Computed values

| crystal | case | functional | remark | O 1s binding energy shift in the initial-state approximation, relative to the O mean in the pristine film [eV] | defect-induced initial-state shift in the O 1s binding energy of the same atom [eV] |
|---|---|---|---|---|---|
| low-density non-crystalline InGaZnO4 (mass density 4.75 g/cm³) | O atom (bonded to 1 In, 1 Ga and 1 Zn; 2.80 Å from the defect) at an O vacancy holding one H (charge -1; as H on metal; the missing O was bonded to 2 In and 1 Ga; nearest metals Ga at 1.9 Å, In at 2.0 Å, In at 3.1 Å, Zn at 3.1 Å and In at 3.8 Å) | r²SCAN | not checked against measurements; a learned potential made the glass; it may ionize in a larger cell; metals trap two of the electrons, and in HSE06 such forms are almost never as stable as charge +1; without the cell's charged background, about 0.2 eV higher per unit of positive charge; with the core hole its sign may differ | 0.13 | 0.28 |